First-principles data

WC run on Mg2Ge4TeS2Se3 (Cm) (remark: doubtful: it includes the strain energy of another functional's geometry) finished: ΔH_mix relative to Mg2Ge4S3Se3 (Cm) and Mg2Ge4Te3Se3 (Cm) = 7.103 meV atom⁻¹